compound & symmetry & system & theory & result \\
\hline
beta-silicon nitride & - & (0001) biaxial strain, ε$_∥$ = +1.5%, ε$_⊥$ = 0 & PET-OMat-S+D3(BJ) (machine-learned potential) & total energy per atom referenced to zero strain 8.368 meV atom⁻¹; average in-plane stress (σ$_{xx}$ + σ$_{yy}$)/2 (tensile > 0) 8.351 GPa \\
BC$_2$P & P222$_1$ & [100] axis strained uniaxially by -3.6% & DFT (PBE) & total energy per atom referenced to zero strain 17.14 meV atom⁻¹; axial stress under uniaxial loading (tensile positive) -17.93 GPa \\
HfSiO4 & Cmmm & +1.5% uniaxial strain along [001] & DFT (PBE) & total energy per atom referenced to zero strain 2.364 meV atom⁻¹; axial stress under uniaxial loading (tensile positive) 5.032 GPa \\
Ga$_5$AlSb$_6$ & C222 & (001) biaxial strain, ε$_∥$ = -4.5%, ε$_⊥$ = 0 & DFT (PBE) & total energy per atom referenced to zero strain 44.89 meV atom⁻¹; average in-plane stress (σ$_{xx}$ + σ$_{yy}$)/2 (tensile > 0) -5.845 GPa \\
Mg$_3$Al$_2$O$_6$ & R3m & (0001) plane strained biaxially by +1.6% & PET-MAD-S 1.6 (machine-learned potential) & total energy per atom referenced to zero strain 5.456 meV atom⁻¹; average in-plane stress (σ$_{xx}$ + σ$_{yy}$)/2 (tensile > 0) 5.083 GPa \\
Li2SrTa2O7 & I4/mmm & +2.4% biaxial strain in the (001) plane, other dimensions held & SevenNet-l3i5 (machine-learned potential) & total energy per atom referenced to zero strain 17.36 meV atom⁻¹; average in-plane stress (σ$_{xx}$ + σ$_{yy}$)/2 (tensile > 0) 8.939 GPa \\
Pb$_2$MgS$_2$Se & P$\bar{3}$m1 & (0001) plane strained biaxially by +2% & r2SCAN+rVV10 & total energy per atom referenced to zero strain 5.367 meV atom⁻¹; average in-plane stress (σ$_{xx}$ + σ$_{yy}$)/2 (tensile > 0) 1.792 GPa \\
Ga2TeSe & P-3m1 & -1.5% uniaxial strain along [1-100] & PBE+D3(BJ) & total energy per atom referenced to zero strain 1.535 meV atom⁻¹; axial stress under uniaxial loading (tensile positive) -1.130 GPa \\
SnPbHf$_2$O$_6$ & Amm2 & (010) plane strained biaxially by +1% & SevenNet-0 (machine-learned potential) & total energy per atom referenced to zero strain 1.999 meV atom⁻¹; average in-plane stress (σ$_{xx}$ + σ$_{yy}$)/2 (tensile > 0) 2.168 GPa \\
InGaTe2 & I222 & -1% biaxial strain in the (010) plane & r2SCAN+SOC & total energy per atom referenced to zero strain 0.920 meV atom⁻¹; average in-plane stress (σ$_{xx}$ + σ$_{yy}$)/2 (tensile > 0) -0.496 GPa \\
Sr$_2$CuO$_4$ & I4/mmm & [001] axis strained uniaxially by -3% & vdW-DF & total energy per atom referenced to zero strain 6.622 meV atom⁻¹; axial stress under uniaxial loading (tensile positive) -5.168 GPa \\
fluorite CdF2 & Fm-3m & -1.5% uniaxial strain along [110] & PET-OMat-S (machine-learned potential) & total energy per atom referenced to zero strain 0.468 meV atom⁻¹; axial stress under uniaxial loading (tensile positive) -0.766 GPa \\